With HISS, we obtain for N replacing O near the interface of an amorphous Al<sub>2</sub>O<sub>3</sub> layer on amorphous InGaZnO<sub>4</sub> (0.4 Å deep in the a-Al<sub>2</sub>O<sub>3</sub> layer measured from interface 2, bonded to 2 Al and 2 In) (remark: one site in one model; includes a wider rearrangement of the stack; an unsure charge correction; the same calculation in HSE06 missed its lab check) a (+5/+4) charge transition level above the VBM of amorphous InGaZnO<sub>4</sub> of 1.56 eV and a (+4/+2) charge transition level above the VBM of amorphous InGaZnO<sub>4</sub> of 2.36 eV.
With BEEF-vdW on rev-vdW-DF2 geometries, we obtain for an ordered monolayer of the alcohol C4H10O (R-OH → RO* + H*, R = butyl, H* on a surface anion) on unmodified ZrO<sub>2</sub>(-111) in the monoclinic phase (2-molecule cell, 4.51 molecules/nm²) (remark: this kind of calculation missed its lab check; such changes were mostly too negative; protons moved, so the layer isn't quite the equation's product) a coating-induced vacuum level shift without band bending of -1.39 eV.
With PBEsol ΔSCF on r²SCAN+rVV10 geometries, we obtain for an N atom (bonded to 2 C and Ta, and to Hf of the surface; N-C 1.49 Å, N-Ta 2.08 Å, N-surface Hf 2.36 Å) of intact adsorbed Ta(NMe2)5 on fluorinated m-HfO<sub>2</sub>(-111) at a coverage of 18.3 F atoms nm⁻² (adsorbate coverage of 0.76 per nm²) (remark: its lab check passed, but had no case like this; the surface is metastable, as it has a lower form; a bond of the surface opens) a N 1s binding energy (referenced to the vacuum level of the adsorbate-free surface, calibrated to one measured line) of 406.41 eV.
With HISS, we obtain for a scandium-for-silicon substitution in 3C-silicon carbide (F-43m, no. 216) (N↑ − N↓ equivalent to 0 μB at q = +1 and 1 μB at q = 0) (remark: the spin is unsure; may be a broken-symmetry spin state; other motions may carry the capture; such barriers missed their lab check, and real ones can be far lower) an electron capture barrier from Marcus theory (initial charge state +1) of 1.83 eV.
With PBEsol, we obtain for perovskite SrZrO<sub>3</sub> with 1 Zr replaced by Ta and 1 O by N in a supercell of 8 formula units (lowest-energy config. found, stress = 0, SG P1, pseudocubic a ≤ b ≤ c) (remark: not checked against measurements) a lattice parameter a of 4.065 Å, a length of lattice vector b of 4.074 Å, a c-axis length of 4.105 Å, a volume per f.u. of 67.99 Å³, an average M–X–M angle between connected octahedra of 156.1 ° and a maximum deviation from 90° of the angles between lattice vectors of 0.4 °.
Calculations on two H sitting in one O vacancy of amorphous In-Ga oxide having In:Ga = 1:2 (average over sites) with DD-PBE0 (remark: a learned potential made the glass; not checked against measurements; only 4 of 8 sites gave a value; a larger cell would probably lower r2SCAN's barrier at some sites) yield a lowest single-step barrier from two metal-bound H atoms to one metal-bound H and a hydroxyl in charge state 0 of 1.06 eV and a minimum elementary-step reaction barrier from two metal-coordinated H to H<sub>2</sub> (defect charge 0) of 1.71 eV.
Calculations on the reaction CoCp(CO)2* → Co(cyclo[CCHCHCHCH])(CO)2* + H* on Co/Si-terminated CoSi(100) precovered with 20.5 Co per nm² (in-plane cell area 1.56 nm²) with harmonic transition-state theory on RPBE//rev-vdW-DF2 (remark: may include the slab's own magnetism; may be too fast, as any rise to the separated fragments isn't counted) yield a log10 of the reactive sticking coefficient at 300 °C of -6.1.
With harmonic transition-state theory on rev-vdW-DF2, we obtain for the decomposition of surface-bound MoI<sub>4</sub> to surface-bound MoI<sub>3</sub> and I on Mo(110) with 10.7 coadsorbed O atoms per nm² (in-plane cell area 1.12 nm²) (remark: this method missed its lab check on clean surfaces' barriers; the layer has a lower arrangement that the search missed; the saddle has no imaginary mode on a rigid slab; the layer rearranges into a higher form than its reference, and a lower one may exist; may be too fast, as any rise to the separated fragments isn't counted) a log10(reaction probability per collision from the gas) at 300 °C, site blocking by the layer ignored of 0.0.
Calculations on an O atom (bonded to 2 In, 1 Ga and 1 Zn; to 1 In, 1 Ga and 2 Zn without the defect; 3.52 Å from the defect) at interstitial H (charge -1; as a hydroxyl; nearest metals Ga at 2.4 Å, In at 2.8 Å, Zn at 2.9 Å, Zn at 3.0 Å and Ga at 3.6 Å) in amorphous phase of In-Ga-Zn-O with 3:2:1 cation stoichiometry with r²SCAN (remark: not checked against measurements; a learned potential made the glass; it may ionize in a larger cell; metals trap two of the electrons, and in HSE06 such forms are almost never as stable as charge +1; includes a lasting rearrangement of the glass; without the cell's charged background, about 0.2 eV higher per unit of positive charge; with the core hole its sign may differ) yield an initial-state ΔBE(O 1s) vs. the O mean in the defect-free film of -0.06 eV and an O 1s binding energy shift in the initial-state approximation, relative to the same atom without the defect of -0.29 eV.
With HSE06 on r²SCAN+rVV10 geometries, we obtain for wurtzite AlN alloyed with Fe at 16.7% of the cation sites (fully relaxed, one Al<sub>40</sub>Fe<sub>8</sub>N<sub>48</sub> SQS, uniform switching through the layered hexagonal (P6_3/mmc) structure) (remark: not checked against measurements; an electronic state is unsure; a structure wasn't relaxed in its final electronic state) a transition-state energy for polarization switching, relative to the initial polar state of 209.0 meV per formula unit.
Calculations on a gain peak (mostly the antisymmetric deformation of CH3 bonded to O) in the infrared difference spectrum (after less before, reacting groups only, field normal to the surface, 20 cm-1 line width) of the step Hf-O-H* + Ti(OMe)4 → Hf-O-Ti(OMe)3* + MeOH (earlier: HfCl4 binds at O-H and loses Cl as HCl, then H2O replaces the grafted group's Cl with OH, releasing HCl (three times)) on hydroxylated α-cristobalite SiO<sub>2</sub>(101) (single silanols, 4.9 OH/nm²) (in-plane cell area of 1.6 nm²) with r²SCAN+rVV10 (remark: such values missed their lab check in r2SCAN+rVV10; the product may have lower forms) yield a vibrational frequency in the harmonic approximation of 1475 cm^-1.
With ωB97M-V//r²SCAN+rVV10, we obtain for the reaction Sn(NH2)* + 3 F* → Sn vacancy + SnF3(NH2)(g) at a top Sn atom (originally bonded to 6 F) on SnF<sub>4</sub>(001) facet (surface area of 1.65 nm² per cell) (remark: not checked against measurements) an E<sub>des</sub> of the etch product of 4.54 eV.
With r²SCAN molecular dynamics, we obtain for one impact of a neutral 25 eV Ar atom on β-Si<sub>3</sub>N<sub>4</sub>(0001) with 6.0 NH<sub>2</sub> and 6.0 NH per nm² and a NH<sub>2</sub>-for-F exchange density of 4.0 nm⁻² (target at 0 K, bombarded at normal incidence, line of incidence 1.43 Å from F (0.2 Å below the surface) and 1.64 Å from H (0.8 Å below), depth zero at the highest host atom, negative on the vacuum side) (remark: one trajectory, not a mean) a kinetic energy of the impinging particle at a simulation time of 1.2 fs of 25.03 eV, a kinetic energy of the impinging particle at a simulation time of 7.1 fs of 24.90 eV, a kinetic energy of the impinging particle at a simulation time of 13 fs of 23.86 eV, a kinetic energy of the impinging particle at a simulation time of 19 fs of 20.00 eV, a kinetic energy of the impinging particle at a simulation time of 26.9 fs of 11.75 eV and a kinetic energy of the impinging particle at a simulation time of 31.4 fs of 6.11 eV.
Calculations on the dissociation of adsorbed HCOOH into HCOO* and H* on Rh(111) bearing 1.3 hexafluoroacetylacetonate per nm² (1.57 nm² cell, hfac: hexafluoroacetylacetonate) with rev-vdW-DF2 (remark: this method missed its lab check on clean surfaces' barriers) yield an E<sub>TS</sub> − E<sub>IS</sub>, with the adsorbed reactant as initial state of 0.46 eV and a reverse activation barrier from the separately adsorbed products of 1.03 eV.
With r²SCAN molecular dynamics, we obtain for one impact of a neutral 25 eV Xe atom on hydrogen-terminated silicon (100) in the 2×1 reconstruction (one H at each end of every dimer) (perpendicular incidence, path 1.92 Å from one Si lying 1.2 Å below the top and 0.14 Å from a second Si lying 2.5 Å below the top, slab temperature 0 K, depths referenced to the highest host atom, positive downward) (remark: one trajectory, not a mean) a net potential-energy increase ΔE<sub>p</sub> after 1.3 fs of -0.02 eV, a net potential-energy increase ΔE<sub>p</sub> after 11.6 fs of 0.03 eV, a net potential-energy increase ΔE<sub>p</sub> after 22.3 fs of 0.20 eV, a net potential-energy increase ΔE<sub>p</sub> after 33.1 fs of 0.63 eV, a net potential-energy increase ΔE<sub>p</sub> after 44.1 fs of 1.85 eV and a net potential-energy increase ΔE<sub>p</sub> after 55.1 fs of 4.78 eV.
Calculations on Ge on Ga's site next to Li on Ga's site in wurtzite GaN (P63mc) (in its lowest form at each charge) with DD-r²SCAN (remark: not checked against measurements) yield a V<sub>rel</sub> (q = 0) of 1.0 Å³, a formation energy sensitivity to equibiaxial tensile strain in the (001) plane for the defect with charge 0, ∂E<sub>form</sub>/∂ε of -50 meV/%, a strain sensitivity of the defect formation energy under [100] uniaxial tensile stress, signed minimum over orientations (q = 0) of -19 meV/% and a highest slope of formation energy vs. tensile strain among defect orientations, uniaxial stress along [100], charge 0 of -16 meV/%.